Computed values

We ran HSE on the (110) surface of Cs2AgFeCl6 (Fm-3m) (7.1 Å film) (remark: not the ground state) and found that its surface energy is 0.16 J/m2.
We ran r²SCAN on the (10$\bar{1}$0) face of FrRb$_2$Br$_3$ (No. 164) (film thickness 12.8 Å) and found that its surface energy is 0.31 J/m2.
We ran HSE on the (10$\bar{1}$1) face of Ta$_5$Nb$_2$Co$_6$ (No. 166) (film thickness 4.2 Å) (remark: doubtful: it includes the strain energy of another functional's geometry) and found that its surface energy is 2.30 J/m2.
When the (110) surface of TiFeCuAl (F-43m) (16.6 Å film) is calculated with EAM (force field), the surface energy is 1.45 J/m2.
When the (110) face of Ta$_4$Rh (No. 87) (film thickness 5.0 Å) is calculated with DFT-LDA (remark: doubtful: it includes the strain energy of another functional's geometry), the surface energy is 3.80 J/m2.
We ran r²SCAN on the (110) face of MgYPdAu (No. 216) (film thickness 4.8 Å) and found that its surface energy is 1.00 J/m2.
When the (11-20) surface of BaHfAs2 (P63/mmc) (10.0 Å film) is calculated with DFT-LDA (remark: doubtful: it includes the strain energy of another functional's geometry), the surface energy is 0.99 J/m2.
We ran r²SCAN on the (10$\bar{1}$1) face of Y$_4$Pd$_2$Ag (No. 166) (film thickness 4.2 Å) and found that its surface energy is 1.03 J/m2.
We ran HSE on the (11$\bar{2}$0) face of Ca$_4$MgTe$_5$ (No. 166) (film thickness 4.4 Å) and found that its surface energy is 0.46 J/m2.
When the (110) face of TiPdNiAl (No. 216) (film thickness 8.5 Å) is calculated with vdW-DF-cx (remark: doubtful: it includes the strain energy of another functional's geometry), the surface energy is 2.07 J/m2.
We ran r²SCAN on the (110) face of RuNi$_4$ (No. 87) (film thickness 4.0 Å) and found that its surface energy is 2.74 J/m2.
When the (11$\bar{2}$0) face of Be$_2$HgZnTe$_4$ (No. 156) (film thickness 4.2 Å) is calculated with r²SCAN, the surface energy is 0.15 J/m2.